Relaxed structures from a DFT study of these cases:
- a Ge dangling bond (backed by two Ge and one Si) with added OH near the interface of SiO2 on relaxed Si0.25Ge0.75(001)
- a Ge dangling bond (backed by two Ge and one Si) near the interface of SiO2 on relaxed Si0.25Ge0.75(001)

They can include metastable forms and reference structures, such as a clean host or a free molecule. Learned potentials proposed many of the starting structures, and made any amorphous part.

A periodic cell (Ge70H4O73Si66), relaxed in r2SCAN:
213
Lattice="11.2212 0 0 0 11.2212 0 0.0683 0.5976 30.4881" pbc="T T T"
O 10.579 5.564 0.111
O 11.148 0.313 0.35
O 3.542 11.111 0.433
Ge 6.685 1.124 0.484
Ge 1.676 7.421 0.48
O 5.328 9.268 0.465
Si 4.802 4.834 0.704
Si 6.694 6.386 0.724
Si 0.97 1.49 0.814
Si 10.094 10.37 0.824
Si 9.632 4.506 0.904
Si 5.88 8.36 1.723
Si 2.756 0.378 1.826
Ge 5.7 2.951 1.892
Ge 2.913 5.817 1.868
Ge 8.365 0.186 2.039
Ge 0.111 8.646 1.958
Ge 11.051 3.042 2.107
Ge 8.317 5.767 2.334
Ge 4.202 1.605 3.304
Ge 1.466 4.405 3.326
Ge 4.304 7.257 3.291
Ge 7.051 9.819 3.318
Ge 1.588 10.024 3.32
Ge 9.875 7.28 3.425
Ge 9.724 1.598 3.524
Ge 7.022 4.194 3.582
Si 2.848 3.004 4.741
Si 2.923 8.622 4.747
Ge 5.597 11.307 4.685
Ge 0.047 0.136 4.751
Ge 5.577 5.741 4.793
Ge 0.041 5.784 4.775
Si 8.485 8.616 4.825
Si 8.443 2.942 4.987
Ge 1.454 1.597 6.127
Ge 1.48 7.223 6.124
Ge 7.071 7.168 6.142
Ge 7.004 1.488 6.189
Si 4.183 4.36 6.172
Si 9.869 4.382 6.2
Si 4.239 9.974 6.155
Si 9.861 9.983 6.173
Ge 2.855 0.157 7.545
Ge 5.642 8.593 7.538
Ge 0.041 2.983 7.564
Ge 5.595 2.958 7.553
Ge 2.827 5.771 7.562
Ge 8.467 5.765 7.577
Ge 0.034 8.594 7.559
Ge 8.469 11.347 7.582
Ge 4.211 1.577 9.012
Ge 9.85 1.577 8.991
Ge 7.056 4.333 8.982
Ge 1.444 4.36 9.004
Ge 4.23 7.195 8.973
Ge 9.838 7.196 9.005
Ge 1.459 9.973 8.998
Ge 7.059 9.952 8.999
Si 2.849 2.994 10.399
Si 8.476 2.969 10.38
Ge 11.219 5.739 10.403
Ge 5.616 5.751 10.375
Si 2.862 8.584 10.389
Si 8.44 8.587 10.394
Ge 0.029 11.374 10.413
Ge 5.643 11.375 10.404
Si 9.811 9.96 11.74
Ge 1.467 1.61 11.797
Ge 7.089 1.598 11.787
Si 9.823 4.328 11.779
Si 4.217 4.366 11.767
Ge 1.455 7.156 11.756
Ge 7.034 7.18 11.768
Si 4.242 9.961 11.757
Ge 8.425 5.723 13.144
Ge 11.184 8.542 13.087
Ge 11.245 3.006 13.217
Ge 5.661 3.053 13.159
Ge 2.829 5.714 13.202
Ge 5.591 8.57 13.188
Ge 2.909 11.385 13.151
Ge 8.488 11.364 13.183
Ge 1.393 9.957 14.418
Ge 4.343 1.606 14.578
Ge 9.845 1.599 14.635
Ge 9.837 7.087 14.553
Ge 4.142 7.185 14.633
Ge 7.088 9.919 14.578
Ge 1.45 4.341 14.728
Ge 7 4.46 14.682
Si 8.511 8.525 15.932
Si 2.666 8.594 15.916
Si 2.887 2.87 16.047
Si 8.43 3.02 15.985
Ge 0.085 11.345 15.955
Ge 5.76 11.366 15.997
Ge 11.244 5.817 16.136
Ge 5.565 5.919 16.141
Ge 3.774 10.368 17.03
Si 2.044 0.857 17.127
Si 10.312 9.51 17.111
Si 7.218 1.551 17.339
Si 0.839 7.835 17.257
Si 4.268 4.298 17.385
Si 7.059 7.388 17.429
Ge 9.904 4.207 17.488
H 10.923 3.163 17.97
O 8.427 0.902 18.28
O 7.735 6.272 18.392
Si 5.554 2.669 18.546
O 3.302 5.084 18.505
O 6.492 8.549 18.461
H 3.975 10.011 18.499
O 9.894 9.936 18.652
O 1.867 0.801 18.788
O 1.033 7.711 18.908
O 4.372 1.61 18.983
Si 8.885 5.506 19.229
Si 9.012 11.083 19.376
Si 2.932 1.589 19.722
O 0.895 5.226 19.659
O 2.277 3.045 19.846
Si 2.385 4.628 19.763
O 9.947 6.62 19.765
O 6.236 3.176 19.927
Si 0.328 6.712 19.971
Si 6.655 9.162 19.956
O 7.707 10.382 20.042
O 9.972 0.619 20.463
O 8.163 4.838 20.527
O 5.211 9.694 20.498
Si 6.716 4.272 20.994
O 5.586 5.429 21.041
O 7.15 8.009 21.003
O 3.188 1.002 21.19
O 2.987 5.119 21.169
O 3.965 7.511 21.266
O 0.662 7.164 21.48
Si 4.226 5.978 21.707
Si 4.417 8.99 21.734
Si 10.557 11.469 21.939
O 3.126 9.83 22.2
O 10.047 9.955 22.16
O 0.946 11.454 22.186
O 6.854 3.508 22.398
Si 2.555 11.344 22.378
Si 6.935 7.989 22.613
O 5.532 8.775 22.92
O 9.903 1.244 23.025
Si 0.504 6.912 23.065
O 6.904 6.473 23.159
O 4.227 5.832 23.318
O 11.027 5.491 23.387
O 8.14 8.685 23.386
Si 9.661 9.151 23.496
O 10.749 8.004 23.722
O 3.093 0.645 23.814
O 1.935 7.011 23.792
Si 6.57 3.058 23.916
O 5.186 2.246 24.058
O 9.839 3.468 24.349
O 7.711 2.003 24.356
Si 9.324 1.961 24.351
Si 3.21 6.318 24.485
Si 10.139 5.003 24.649
Si 7.18 5.929 24.667
O 6.578 4.425 24.809
O 8.781 5.859 24.847
O 9.677 10.089 24.775
Si 4.073 1.397 24.866
O 2.789 5.034 25.353
O 3.932 7.413 25.424
O 9.811 1.232 25.715
O 3.174 2.455 25.682
O 6.524 6.998 25.707
O 10.98 5.137 26.014
Si 10.229 10.921 26.003
O 4.757 11.606 25.953
O 0.623 10.793 26.117
Si 3.214 3.891 26.403
Si 5.186 7.607 26.428
O 5.232 9.176 26.854
O 4.658 4.2 27.055
Si 4.51 10.592 27.208
O 9.583 10.301 27.354
O 2.908 10.429 27.377
Si 1.428 11.032 27.508
O 2.195 3.855 27.63
Si 10.738 5.072 27.603
O 1.352 1.384 27.823
O 4.978 6.732 27.774
O 9.238 5.577 27.96
O 10.952 3.553 28.164
Si 5.232 5.184 28.199
O 6.797 4.806 28.303
O 0.591 6.091 28.279
Si 1.19 2.873 28.401
O 5.05 11.175 28.649
H 7.113 1.674 28.698
Si 10.3 9.751 28.696
O 0.638 10.232 28.674
O 10.347 8.152 28.861
Si 8.069 5.43 29.065
O 7.553 2.141 29.417
Si 0.182 7.079 29.502
O 4.518 4.981 29.637
O 7.543 6.844 29.73
O 9.495 10.376 29.942
O 1.581 2.847 29.962
O 8.647 4.499 30.277
Si 5.064 11.309 30.295
H 2.748 9.039 30.435

A periodic cell (Ge70H4O73Si66), relaxed in r2SCAN:
213
Lattice="11.2212 0 0 0 11.2212 0 0.0683 0.5976 30.4881" pbc="T T T"
O 10.584 5.569 0.114
O 11.143 0.314 0.354
O 3.534 11.107 0.439
Ge 6.678 1.121 0.476
Ge 1.677 7.428 0.483
O 5.321 9.267 0.473
Si 4.798 4.835 0.716
Si 6.685 6.393 0.729
Si 0.966 1.49 0.812
Si 10.088 10.37 0.824
Si 9.642 4.51 0.91
Si 5.873 8.365 1.73
Si 2.752 0.379 1.827
Ge 5.701 2.95 1.896
Ge 2.909 5.821 1.874
Ge 8.354 0.184 2.033
Ge 0.109 8.651 1.962
Ge 11.052 3.04 2.11
Ge 8.317 5.77 2.331
Ge 4.198 1.605 3.305
Ge 1.463 4.406 3.331
Ge 4.3 7.26 3.297
Ge 7.048 9.82 3.322
Ge 1.584 10.028 3.324
Ge 9.874 7.283 3.426
Ge 9.717 1.596 3.52
Ge 7.02 4.2 3.583
Si 2.847 3.005 4.744
Ge 5.594 11.309 4.687
Ge 0.042 0.138 4.752
Ge 5.575 5.744 4.796
Ge 0.037 5.786 4.778
Si 2.919 8.626 4.751
Si 8.483 8.618 4.827
Si 8.442 2.944 4.985
Ge 1.45 1.599 6.128
Ge 1.477 7.225 6.127
Ge 7.069 7.17 6.144
Ge 7.002 1.491 6.189
Si 4.181 4.362 6.175
Si 9.866 4.383 6.202
Si 4.237 9.977 6.158
Si 9.858 9.985 6.176
Ge 2.852 0.16 7.546
Ge 5.64 8.596 7.541
Ge 0.039 2.985 7.566
Ge 5.593 2.96 7.555
Ge 2.825 5.773 7.564
Ge 8.465 5.767 7.579
Ge 0.031 8.597 7.562
Ge 8.466 11.349 7.584
Ge 4.209 1.58 9.014
Ge 9.848 1.579 8.992
Ge 7.055 4.335 8.984
Ge 1.442 4.362 9.007
Ge 4.229 7.198 8.975
Ge 9.836 7.198 9.007
Ge 1.458 9.975 9
Ge 7.057 9.955 9.002
Si 2.848 2.997 10.401
Si 8.475 2.971 10.382
Ge 11.218 5.741 10.405
Ge 5.614 5.753 10.377
Si 2.861 8.586 10.391
Si 8.438 8.589 10.395
Ge 0.028 11.376 10.415
Ge 5.641 11.377 10.406
Si 9.81 9.963 11.742
Ge 1.466 1.612 11.799
Ge 7.087 1.601 11.789
Si 9.822 4.33 11.781
Si 4.216 4.369 11.769
Ge 1.454 7.158 11.758
Ge 7.033 7.182 11.769
Si 4.24 9.963 11.758
Ge 8.424 5.725 13.146
Ge 11.184 8.544 13.089
Ge 11.244 3.008 13.219
Ge 5.66 3.055 13.161
Ge 2.828 5.716 13.205
Ge 5.59 8.572 13.189
Ge 2.908 11.387 13.153
Ge 8.487 11.367 13.185
Ge 1.392 9.959 14.42
Ge 4.343 1.608 14.58
Ge 9.844 1.602 14.637
Ge 9.837 7.089 14.554
Ge 4.141 7.187 14.636
Ge 7.088 9.921 14.579
Ge 1.45 4.342 14.729
Ge 7 4.462 14.684
Si 8.511 8.527 15.932
Si 2.665 8.596 15.918
Si 2.886 2.872 16.048
Si 8.43 3.022 15.988
Ge 0.085 11.347 15.957
Ge 5.76 11.367 15.998
Ge 11.243 5.818 16.137
Ge 5.565 5.92 16.144
Ge 3.774 10.369 17.031
Si 2.044 0.859 17.128
Si 10.312 9.511 17.112
Si 7.219 1.551 17.339
Si 0.839 7.836 17.26
Si 4.268 4.299 17.388
Si 7.06 7.39 17.428
Ge 9.904 4.21 17.492
H 10.923 3.167 17.974
O 8.427 0.902 18.281
O 7.74 6.28 18.396
Si 5.555 2.669 18.545
O 3.303 5.082 18.51
O 6.49 8.555 18.456
H 3.975 10.014 18.5
O 9.893 9.935 18.653
O 1.867 0.802 18.79
O 1.034 7.712 18.91
O 4.371 1.612 18.983
Si 8.886 5.511 19.233
Si 9.011 11.084 19.377
Si 2.933 1.588 19.725
O 0.895 5.227 19.663
Si 2.384 4.627 19.768
O 9.95 6.622 19.774
O 2.277 3.044 19.853
O 6.242 3.176 19.923
Si 0.331 6.714 19.976
Si 6.655 9.163 19.952
O 7.707 10.383 20.043
O 9.973 0.619 20.463
O 8.162 4.841 20.53
O 5.211 9.693 20.498
Si 6.714 4.274 20.991
O 5.582 5.429 21.032
O 7.149 8.005 20.994
O 3.193 0.998 21.19
O 2.984 5.119 21.174
O 3.965 7.51 21.269
O 0.672 7.169 21.484
Si 4.226 5.977 21.706
Si 4.421 8.989 21.736
Si 10.561 11.468 21.939
O 3.131 9.828 22.206
O 10.051 9.954 22.16
O 0.951 11.452 22.183
O 6.844 3.512 22.397
Si 2.559 11.343 22.379
Si 6.94 7.981 22.603
O 5.54 8.77 22.918
O 9.911 1.246 23.024
O 6.903 6.463 23.147
Si 0.514 6.914 23.069
O 4.236 5.829 23.318
O 11.03 5.495 23.381
O 8.153 8.663 23.375
Si 9.667 9.148 23.495
O 10.766 8.012 23.729
O 3.095 0.646 23.816
O 1.943 6.998 23.802
Si 6.569 3.056 23.915
O 5.185 2.245 24.063
O 7.715 2.005 24.343
Si 9.327 1.96 24.349
O 9.846 3.467 24.351
Si 3.219 6.301 24.49
Si 10.143 5.003 24.642
Si 7.183 5.926 24.655
O 6.581 4.423 24.81
O 8.784 5.857 24.835
O 9.658 10.09 24.771
Si 4.082 1.384 24.872
O 2.804 5.007 25.348
O 3.937 7.382 25.447
O 9.806 1.232 25.714
O 3.187 2.434 25.704
O 6.536 6.998 25.696
O 4.768 11.585 25.945
O 10.981 5.15 26.009
Si 10.215 10.918 26.001
O 0.609 10.791 26.107
Si 3.223 3.874 26.411
Si 5.202 7.597 26.432
O 5.228 9.162 26.859
O 4.666 4.19 27.071
Si 4.505 10.582 27.206
O 9.577 10.289 27.35
O 2.897 10.426 27.344
Si 1.421 11.031 27.493
O 2.196 3.852 27.632
Si 10.736 5.082 27.596
O 1.339 1.383 27.813
O 5.036 6.716 27.784
O 9.228 5.588 27.947
O 10.947 3.562 28.155
Si 5.24 5.168 28.217
O 0.587 6.096 28.279
Si 1.182 2.871 28.395
O 6.804 4.74 28.368
Si 10.297 9.752 28.693
O 0.635 10.232 28.665
O 5.008 11.148 28.657
H 7.243 2.784 28.942
O 10.344 8.151 28.865
Si 8.079 5.457 29.073
O 7.585 2.016 29.413
Si 0.186 7.086 29.504
O 4.511 4.98 29.647
O 7.526 6.857 29.721
O 9.496 10.372 29.943
O 1.569 2.845 29.956
O 8.66 4.512 30.27
Si 5.056 11.307 30.291
H 2.75 9.044 30.44

A periodic cell (Ge70H4O73Si66), relaxed in r2SCAN:
213
Lattice="11.2212 0 0 0 11.2212 0 0.0683 0.5976 30.4881" pbc="T T T"
O 10.59 5.556 0.092
O 11.133 0.316 0.358
O 3.558 11.123 0.437
Ge 6.682 1.113 0.506
Ge 1.684 7.426 0.487
O 5.337 9.279 0.478
Si 4.815 4.831 0.705
Si 6.695 6.399 0.731
Si 0.968 1.485 0.809
Si 10.088 10.364 0.836
Si 9.641 4.5 0.881
Si 5.878 8.368 1.734
Si 2.76 0.38 1.822
Ge 5.7 2.947 1.906
Ge 2.921 5.814 1.866
Ge 0.114 8.645 1.964
Ge 8.361 0.172 2.062
Ge 11.048 3.035 2.103
Ge 8.322 5.752 2.32
Ge 4.195 1.606 3.312
Ge 1.464 4.405 3.323
Ge 4.304 7.256 3.295
Ge 7.049 9.81 3.338
Ge 1.591 10.026 3.321
Ge 9.875 7.27 3.421
Ge 9.724 1.593 3.529
Ge 7.024 4.193 3.586
Si 2.841 3.003 4.745
Si 2.922 8.621 4.75
Ge 5.593 11.306 4.692
Ge 0.051 0.135 4.755
Ge 5.58 5.742 4.795
Ge 0.041 5.78 4.776
Si 8.486 8.602 4.831
Si 8.445 2.94 4.991
Ge 1.452 1.595 6.134
Ge 1.479 7.221 6.125
Ge 7.003 1.487 6.191
Si 4.182 4.359 6.171
Si 9.869 4.379 6.204
Ge 7.071 7.162 6.151
Si 4.237 9.972 6.16
Si 9.862 9.978 6.172
Ge 2.854 0.155 7.55
Ge 5.641 8.591 7.542
Ge 0.039 2.98 7.569
Ge 5.593 2.957 7.554
Ge 2.827 5.77 7.562
Ge 8.467 5.76 7.583
Ge 0.033 8.592 7.561
Ge 8.468 11.342 7.582
Ge 4.21 1.576 9.015
Ge 9.848 1.573 8.992
Ge 7.054 4.329 8.986
Ge 1.444 4.359 9.006
Ge 4.229 7.193 8.976
Ge 9.837 7.195 9.008
Ge 1.457 9.971 9.001
Ge 7.058 9.95 9.002
Si 2.848 2.993 10.401
Si 8.474 2.966 10.383
Ge 5.614 5.749 10.377
Ge 11.219 5.737 10.405
Si 2.86 8.582 10.391
Si 8.438 8.586 10.395
Ge 0.027 11.372 10.415
Ge 5.642 11.374 10.406
Si 9.809 9.959 11.743
Ge 1.465 1.609 11.798
Ge 7.087 1.596 11.79
Si 9.822 4.326 11.779
Si 4.215 4.365 11.769
Ge 1.454 7.154 11.758
Ge 7.032 7.178 11.769
Si 4.24 9.959 11.757
Ge 8.424 5.722 13.145
Ge 11.183 8.54 13.089
Ge 11.242 3.005 13.218
Ge 5.659 3.051 13.161
Ge 2.827 5.713 13.204
Ge 5.589 8.569 13.188
Ge 2.908 11.384 13.151
Ge 8.486 11.363 13.186
Ge 1.391 9.957 14.418
Ge 4.341 1.605 14.578
Ge 9.842 1.599 14.636
Ge 9.835 7.086 14.554
Ge 4.139 7.185 14.633
Ge 7.086 9.918 14.579
Ge 1.448 4.34 14.728
Ge 6.999 4.459 14.683
Si 8.509 8.525 15.933
Si 2.664 8.594 15.915
Si 2.884 2.87 16.046
Si 8.428 3.02 15.986
Ge 0.084 11.345 15.954
Ge 5.758 11.365 15.998
Ge 11.241 5.816 16.137
Ge 5.563 5.919 16.14
Ge 3.772 10.367 17.03
Si 2.042 0.857 17.127
Si 10.31 9.511 17.111
Si 7.215 1.551 17.339
Si 0.837 7.835 17.255
Si 4.264 4.299 17.384
Si 7.056 7.387 17.427
Ge 9.901 4.207 17.49
H 10.92 3.163 17.972
O 8.422 0.902 18.282
O 7.731 6.27 18.39
Si 5.552 2.672 18.544
O 3.294 5.085 18.499
O 6.488 8.55 18.458
H 3.973 10.011 18.499
O 9.894 9.939 18.652
O 1.865 0.801 18.788
O 1.032 7.713 18.905
O 4.368 1.614 18.983
Si 8.881 5.508 19.229
Si 9.009 11.084 19.377
Si 2.929 1.592 19.722
O 0.888 5.229 19.657
O 2.271 3.047 19.842
Si 2.378 4.63 19.759
O 9.943 6.626 19.76
O 6.238 3.18 19.922
Si 0.323 6.717 19.968
Si 6.652 9.16 19.953
O 7.706 10.379 20.041
O 9.967 0.621 20.465
O 8.16 4.843 20.529
O 5.209 9.694 20.495
Si 6.712 4.277 20.991
O 5.58 5.433 21.031
O 7.144 8.004 20.997
O 3.186 1.006 21.19
O 2.982 5.122 21.163
O 3.959 7.514 21.264
O 0.656 7.173 21.477
Si 4.221 5.98 21.7
Si 4.414 8.992 21.733
Si 10.555 11.474 21.942
O 3.125 9.834 22.199
O 10.041 9.962 22.166
O 0.945 11.455 22.18
O 6.844 3.515 22.395
Si 2.553 11.348 22.377
Si 6.931 7.984 22.608
O 5.531 8.774 22.917
O 9.909 1.253 23.028
Si 0.496 6.915 23.06
O 6.895 6.469 23.156
O 4.224 5.829 23.311
O 11.004 5.498 23.369
O 8.141 8.672 23.378
Si 9.656 9.153 23.498
O 10.753 8.014 23.726
O 3.087 0.65 23.814
O 1.926 6.995 23.788
Si 6.563 3.059 23.914
O 5.179 2.247 24.052
O 7.709 2.007 24.342
Si 9.321 1.964 24.354
O 9.84 3.471 24.364
Si 3.206 6.309 24.479
Si 10.131 5.01 24.641
Si 7.17 5.928 24.665
O 6.569 4.424 24.808
O 8.771 5.859 24.849
O 9.65 10.087 24.78
Si 4.074 1.394 24.866
O 2.796 5.022 25.348
O 3.921 7.407 25.418
O 9.801 1.233 25.717
O 3.178 2.446 25.693
O 6.513 6.996 25.706
O 4.761 11.598 25.941
O 10.991 5.164 25.996
Si 10.21 10.919 26.005
O 0.604 10.788 26.109
Si 3.22 3.885 26.404
Si 5.173 7.608 26.424
O 5.215 9.173 26.847
O 4.662 4.199 27.058
Si 4.503 10.595 27.202
O 9.575 10.298 27.359
O 2.895 10.449 27.354
Si 1.414 11.043 27.494
O 2.192 3.86 27.627
Si 10.754 5.11 27.584
O 1.314 1.397 27.801
O 4.965 6.733 27.772
O 9.257 5.639 27.935
O 10.943 3.589 28.159
Si 5.238 5.188 28.193
O 6.817 4.854 28.284
O 0.612 6.117 28.265
Si 1.176 2.883 28.389
Si 10.299 9.76 28.7
O 0.635 10.247 28.672
O 5.021 11.149 28.653
O 10.355 8.16 28.87
Si 8.081 5.504 29.032
O 7.512 2.08 29.426
H 8.189 2.76 29.536
Si 0.198 7.092 29.499
O 4.543 4.972 29.638
O 7.562 6.888 29.737
O 1.561 2.843 29.951
O 9.493 10.374 29.952
O 8.664 4.508 30.21
Si 5.073 11.312 30.282
H 2.753 9.047 30.443

A periodic cell (Ge70H4O73Si66), relaxed in HSE06:
213
Lattice="11.2212 0 0 0 11.2212 0 0.0683 0.5976 30.4881" pbc="T T T"
O 10.58 5.568 0.104
O 11.133 0.304 0.38
Ge 6.683 1.103 0.509
Ge 1.684 7.418 0.497
O 5.343 9.268 0.482
O 3.568 11.108 0.456
Si 4.821 4.835 0.722
Si 0.969 1.475 0.804
Si 6.7 6.395 0.753
Si 10.091 10.351 0.847
Si 9.642 4.504 0.889
Si 5.879 8.364 1.742
Si 2.761 0.377 1.825
Ge 5.702 2.938 1.907
Ge 2.923 5.812 1.878
Ge 0.119 8.636 1.977
Ge 8.36 0.165 2.066
Ge 11.057 3.034 2.102
Ge 8.327 5.75 2.34
Ge 4.194 1.606 3.317
Ge 1.469 4.4 3.33
Ge 4.304 7.258 3.302
Ge 7.052 9.805 3.346
Ge 1.594 10.027 3.327
Ge 9.879 7.27 3.435
Ge 9.725 1.593 3.527
Ge 7.024 4.183 3.59
Ge 5.593 11.304 4.691
Ge 0.052 0.136 4.755
Si 2.845 3.002 4.752
Ge 5.583 5.739 4.795
Ge 0.045 5.777 4.782
Si 2.926 8.624 4.756
Si 8.488 8.601 4.84
Si 8.449 2.937 4.995
Ge 1.454 1.593 6.136
Ge 1.483 7.221 6.128
Ge 7.004 1.483 6.192
Si 4.185 4.359 6.173
Si 9.872 4.377 6.207
Ge 7.073 7.158 6.154
Si 4.24 9.973 6.164
Si 9.865 9.979 6.174
Ge 5.644 8.591 7.543
Ge 2.857 0.155 7.551
Ge 0.042 2.98 7.57
Ge 5.596 2.957 7.553
Ge 2.831 5.769 7.564
Ge 8.471 5.758 7.585
Ge 0.036 8.593 7.562
Ge 8.472 11.342 7.583
Ge 4.213 1.578 9.016
Ge 9.851 1.574 8.993
Ge 7.058 4.328 8.987
Ge 1.448 4.359 9.007
Ge 4.231 7.195 8.977
Ge 9.839 7.196 9.009
Ge 7.062 9.949 9.002
Ge 1.461 9.971 9.002
Si 2.851 2.994 10.402
Si 8.478 2.967 10.382
Ge 11.223 5.738 10.404
Ge 5.618 5.75 10.376
Si 2.864 8.583 10.392
Si 8.441 8.585 10.397
Ge 0.032 11.373 10.415
Ge 5.646 11.374 10.405
Si 9.813 9.96 11.739
Ge 1.469 1.609 11.799
Ge 7.091 1.597 11.787
Si 9.825 4.327 11.776
Si 4.219 4.367 11.766
Ge 1.458 7.155 11.757
Ge 7.034 7.179 11.771
Si 4.244 9.96 11.754
Ge 8.428 5.721 13.142
Ge 11.186 8.543 13.086
Ge 2.914 11.383 13.15
Ge 11.245 3.009 13.215
Ge 5.663 3.053 13.155
Ge 2.832 5.715 13.201
Ge 5.59 8.572 13.188
Ge 8.491 11.363 13.181
Ge 1.396 9.957 14.416
Ge 4.346 1.606 14.574
Ge 9.844 1.601 14.631
Ge 9.838 7.091 14.55
Ge 4.139 7.189 14.636
Ge 7.091 9.921 14.575
Ge 1.45 4.345 14.724
Ge 7.003 4.458 14.68
Si 8.512 8.529 15.928
Si 2.661 8.597 15.919
Ge 0.091 11.35 15.942
Si 2.888 2.872 16.033
Si 8.432 3.018 15.984
Ge 5.762 11.37 15.992
Ge 11.241 5.82 16.13
Ge 5.569 5.919 16.134
Ge 3.773 10.376 17.023
Si 2.048 0.866 17.114
Si 10.314 9.52 17.101
Si 7.215 1.557 17.34
Si 0.829 7.839 17.254
Si 4.266 4.296 17.37
Si 7.066 7.384 17.421
Ge 9.913 4.202 17.481
H 10.932 3.156 17.96
O 8.409 0.913 18.297
O 7.755 6.267 18.367
Si 5.543 2.672 18.533
O 3.297 5.078 18.483
O 6.496 8.537 18.456
H 3.975 10.02 18.494
O 9.895 9.961 18.634
O 1.861 0.822 18.771
O 1.013 7.709 18.903
O 4.36 1.613 18.958
Si 8.886 5.495 19.219
Si 9.008 11.089 19.377
O 0.899 5.228 19.645
Si 2.929 1.597 19.709
Si 2.388 4.634 19.748
O 2.284 3.054 19.846
O 9.945 6.6 19.771
O 6.207 3.185 19.915
Si 6.657 9.154 19.947
Si 0.322 6.706 19.968
O 7.714 10.367 20.032
O 9.964 0.617 20.47
O 8.149 4.821 20.502
O 5.214 9.692 20.478
Si 6.705 4.267 20.983
O 7.141 8.007 20.998
O 2.993 5.139 21.143
O 5.586 5.43 21.05
O 3.19 1.009 21.173
O 3.978 7.522 21.275
O 0.655 7.154 21.477
Si 4.226 5.986 21.704
Si 4.426 9.005 21.726
Si 10.567 11.483 21.943
O 3.138 9.848 22.189
O 10.064 9.974 22.183
O 0.957 11.469 22.17
O 6.852 3.498 22.38
Si 2.563 11.359 22.367
Si 6.933 8.001 22.606
O 5.543 8.806 22.908
O 9.928 1.264 23.029
Si 0.491 6.908 23.061
O 6.887 6.493 23.164
O 4.205 5.829 23.31
O 10.998 5.497 23.377
O 8.148 8.687 23.361
Si 9.662 9.156 23.5
O 10.748 8.008 23.717
O 3.097 0.661 23.802
O 1.915 6.992 23.798
Si 6.575 3.053 23.9
O 5.208 2.217 24.043
O 7.734 2.025 24.338
Si 9.342 1.965 24.358
O 9.881 3.461 24.392
Si 3.198 6.311 24.484
Si 10.132 5.009 24.65
Si 7.159 5.926 24.66
O 6.554 4.424 24.782
O 8.758 5.835 24.841
O 9.645 10.066 24.796
Si 4.089 1.391 24.859
O 2.799 5.028 25.36
O 3.922 7.407 25.417
O 9.802 1.215 25.715
O 3.211 2.463 25.676
O 6.507 6.985 25.71
O 4.751 11.594 25.945
O 10.977 5.194 26.006
Si 10.206 10.905 26.012
O 0.598 10.768 26.111
Si 3.231 3.889 26.408
Si 5.171 7.607 26.423
O 5.213 9.172 26.842
O 4.662 4.212 27.077
Si 4.499 10.589 27.203
O 9.574 10.297 27.371
O 2.892 10.442 27.353
Si 1.412 11.034 27.488
O 2.197 3.842 27.622
Si 10.75 5.11 27.592
O 1.311 1.389 27.777
O 4.965 6.741 27.774
O 9.257 5.635 27.956
O 10.946 3.583 28.138
Si 5.238 5.202 28.207
O 6.814 4.866 28.305
O 0.611 6.103 28.284
Si 1.173 2.87 28.373
Si 10.305 9.757 28.705
O 0.636 10.251 28.674
O 5.012 11.136 28.658
O 10.37 8.159 28.864
Si 8.081 5.508 29.05
O 7.514 2.082 29.441
Si 0.197 7.087 29.506
H 8.178 2.77 29.55
O 4.545 4.998 29.652
O 7.563 6.887 29.761
O 1.547 2.818 29.935
O 9.505 10.359 29.962
O 8.665 4.51 30.224
Si 5.074 11.298 30.287
H 2.753 9.036 30.446
